First-principles data

Zn4SnSiO8 in I-4, neutral O vacancy (next to 1 Si), 28-atom cell, from the pure elements | GGA-PBEsol | E_form 4.99 eV
rhombohedral YLaSb2 in R-3m | MACE-MPA-0 (machine-learned potential) | heat of formation -1.22 eV/atom
orthorhombic VScGe4(110) slab in F222, t_film = 8.7 Å | LDA | work function 4.12 eV
cubic PtNi3Ti4Si4 in P-43m | GGA-PBEsol (remark: doubtful) | hole effective mass (harmonic mean over directions) 0.920 mₑ
hcp palladium(10-10) slab in P63/mmc, t_film = 9.4 Å | PW91 | work function 5.23 eV [measured: Pd (Fm-3m): work function 5.12 eV (given as minus the chemical potential of the bulk metal)]
triclinic NbTaBr5Cl3 in P1 | PBE+D3(BJ) | GH 8.30 GPa | VRH Young's modulus 21.23 GPa | highest zone-center phonon frequency of the computed cell 339.4 1/cm | E_mix (ref. Nb2Br5Cl3 and Ta2Br5Cl3, both Cm) -2.934 meV per atom
monoclinic hafnium titanate(010) slab in P21/m, t_film = 5.5 Å | GGA-PBE | CBM depth below vacuum 3.72 eV
wurtzite BP in P63mc, (11-20) surface, 4.7 Å film | RPBE | computed band gap Eg 0.22 eV [measured: bulk BP (zincblende, F-43m): band gap 2.1 eV (300 K)]
cubic ReLiSrBaO6 in F-43m | SevenNet-l3i5 (machine-learned potential) | K0 89 GPa
monoclinic GeSi2N4 in Pm, neutral V(Ge) (site 2 of 2), 28-atom supercell | WC | total spin moment ms of the cell 4 Bohr magnetons | largest atomic spin magnetic moment 0.885 Bohr magnetons
orthorhombic lithium orthothioborate in Pnma, neutral V(Li) (site 2 of 2), 28-atom supercell | GGA-PBEsol | computed widest DOS gap near the Fermi level EF 2.765 eV | computed E_gap (HOMO-LUMO) 0.000 eV
monoclinic LiBiSb7InTe14 in Pm | MACE-MPA-0+D3(BJ) (machine-learned potential) | cell volume per atom 31.0 Å3/atom
magnesium stannide, (111)-oriented film, thickness ≈ 12 Å, In substituted for the outermost Mg | GGA-PBE | work function 3.98 eV
monoclinic NiPdGe2 in P21/m | GGA-PBEsol | a 5.557 angstrom | unit-cell parameter b 3.492 angstrom | lattice constant c 5.983 angstrom | density 8.879 g cm⁻³ | mean nearest-neighbour distance 2.388 angstrom | β (conventional cell) 90.32 degrees
rock-salt SnAs in Fm-3m, neutral Sn vacancy, 32-atom cell, As-rich | GGA-PBEsol | E_form 1.34 eV
CuAu-ordered GaAlN2 in P-4m2, neutral O interstitial, 32-atom cell | HSE06@PBE | computed widest DOS gap near the Fermi level EF 3.677 eV | computed E_gap (HOMO-LUMO) 3.677 eV
FeB-type titanium monosilicide(010) slab in Pnma, t_film = 9.1 Å | GGA-PBEsol | work function 3.97 eV
Y2HfO5 in Cmcm, (001) surface, 5.4 Å film | HSE06@PBE | valence band maximum below the vacuum level 5.26 eV
delafossite CoPdO2(11-20) slab in R-3m, t_film = 4.3 Å | GGA-PBE | surface energy σ 1.44 J m-2
tetragonal TiZr2HfO8 in I-4, neutral V(Zr) (4-fold site), 24-atom cell, chemical potentials of the pure elements | SevenNet-l3i5+D3(BJ) (machine-learned potential) | E_form 15.98 eV
orthorhombic zirconium titanate in Pmma, Nb(Ti), 12.5% Nb doping | GGA-PBEsol (remark: doubtful) | total spin moment ms of the cell 0.103 Bohr magnetons | largest atomic spin magnetic moment 0.018 Bohr magnetons
monoclinic Bi2Cd2O4BrCl in Pm | MACE-MPA-0+D3(BJ) (machine-learned potential) | heat of formation -1.39 eV/atom
rhombohedral Ti3Ag2TeP6O24 in R3 | GGA-PBEsol | cell volume per atom 13.2 Å3/atom
monoclinic Cu2NI(100) slab in C2, t_film = 4.7 Å | GGA-PBEsol | surface energy σ 0.46 J m-2